(010) monoclinic HgCsFCl2 surface (space group No. 11), 11.2 Å thick / sX-LDA / VBM depth below vacuum 7.31 eV
(110) triclinic AuLa3S6 surface (space group No. 2), 7.1 Å thick / HSE06 / VBM depth below vacuum 5.90 eV
γ-InSe, nanosheet, 3-layer stack / HSE06+D3 / VBM depth below vacuum 5.99 eV
Ag2LaLiP2, thin (10-10)-oriented layer, ~15 Å thick, indexed on the ordered crystal's axes, outermost Ag replaced by Au / HSE06 / VBM depth below vacuum 3.75 eV
(010) monoclinic SnGe2SeTe2 surface (space group No. 8), 4.2 Å thick / PBEsol / VBM depth below vacuum 4.59 eV
Al2GaB3N6 (space group P31m), (10-10) surface, 12.8 Å film / r2SCAN / VBM depth below vacuum 5.13 eV
(010) monoclinic Ga3BNAs3 surface (space group No. 8), 7.3 Å thick / PBEsol / VBM depth below vacuum 5.06 eV
(100) tetragonal NbNaK2Se4 surface (space group No. 121), 12.0 Å thick / MS2 / VBM depth below vacuum 5.76 eV